- D03 Fe₃Ga (space group Fm3̄m, no. 225), substitutional vanadium impurity at the iron site (next to 4 Fe and 4 Ga), 1 out of 24: DFT-PBEsol (remark: doubtful) lattice parameter a 5.676 Å, average distance from the dopant site to its 8 nearest neighbors 2.491 Å, relative variation of the volume per atom 0.514 %
- In2GaP2As (space group Cm), neutral As-on-In antisite (next to 1 As and 3 P), 36-atom cell: DFT-r2SCAN calculated largest energy gap near the Fermi level 0.395 eV, calculated electronic gap between occupied and empty levels 0.395 eV
- Ba3In2As3P (space group Cm): DFT-PBEsol cell volume per atom 29.8 Å3/atom
- tetragonal HfRhPtZn (space group I4̄m2, no. 119), neutral zinc vacancy, 32-atom supercell, elemental reference states: DFT-r2SCAN formation enthalpy 1.83 eV
- (101̄1)-oriented trigonal barium metatantalate surface (space group P3̄1m, no. 162), film 10.7 angstroms in thickness: DFT-HSE06 ionization potential (IP) 8.02 eV
- MgPb2SSe2 (space group Imm2): DFT-HSE06 calculated VBM–CBM gap 1.01 eV
- (010)-oriented orthorhombic CoCuInBi surface (space group Pmc2₁, no. 26), film 11.0 angstroms in thickness: vdW-DF2 work function Φ 4.32 eV
- (101̄1)-oriented rhombohedral Co₂NiCu₂ surface (space group R3̄m, no. 166), film 4.3 angstroms in thickness: DFT-r2SCAN total magnetic moment per atom 0.92 μB/atom